orthorhombic ZnCo2ZrHf (Imm2), ε_[010] = +1.5%, uniaxial; OFR2; density of states within about 0.2 eV of the Fermi energy 0.893 states/eV per atom; E_strain 1.977 meV atom⁻¹; applied uniaxial stress (σ > 0 for tension) 2.867 GPa
Pd4Sn (P2/m); LDA (VWN); calculated band gap 0.00 eV
rhombohedral Cd4SSe2Te (R3m); HSE06; electron band mass 0.12 m₀
orthorhombic PdPtTi2 (Cmmm); r²SCAN; E_form -0.76 eV/atom
Al2PSb (R3m), at 1 GPa; HSE06; calculated band gap 0.96 eV
tetragonal Al3Cu2Ta (P4/mmm); r²SCAN; density of states within about 0.2 eV of the Fermi energy 0.347 states/eV per atom; Drude plasma energy ħω_p averaged over directions 5.016 eV; intraband plasma energy for polarisation parallel to the basal plane 5.231 eV; intraband plasma frequency ωp (E ∥ c) 4.555 eV; ρ × λ (directional average) 13.29 10⁻¹⁶ Ω m²; ab-plane ρ × λ 12.32 10⁻¹⁶ Ω m²
monoclinic HgAs2S4 (C2/m); HSE06; crystal density 4.658 g/cm^3; average nearest-neighbor distance ⟨dNN⟩ 2.287 Å; a-axis lattice constant 14.75 Å; cell length b 3.729 Å; lattice parameter c 14.13 Å; lattice parameter β (conventional cell) 118.6 deg
GaAlB2N4 (R3m); PBEsol; bulk elastic modulus 252 GPa